First-principles data

compound, space group, theory, remark, energy of mixing from W2S3Te and W2Se3Te in the Imm2 structure [meV/atom]
S1 Se2 Te1 W2, #8, vdW-DF-C09, doubtful: it includes the strain energy of another functional's geometry, 7.698